Computed values

formula	case	functional	remark	log10 of the uptake rate on TiN(100) over that on Al₂O₃ at 150 °C	log10 of the uptake rate on TiN(100) over that on Al₂O₃ at 250 °C	log10 of the uptake rate on TiN(100) over that on Al₂O₃ at 350 °C
bare TiN(100) versus amorphous Al2O3 with 7.2 OH per nm²	initial uptake of Mo(C6H6)2 after the inhibitor acetic acid (100 Pa; a layer with a one-molecule gap in each cell wherever it stays), precursor at 10 Pa	transition-state theory on rev-vdW-DF2//r²SCAN+rVV10 (no better than guessing on published processes)	this method missed its lab check on sticking probabilities; first steps on ideal surfaces, not a film's selectivity; one patch of a glass that a learned potential made; the slab has a lower form; this approach missed its lab check on selectivity; uptake on Al2O3 is rough; uptake on TiN(100) is rough	-10.3	-8.3	-7.5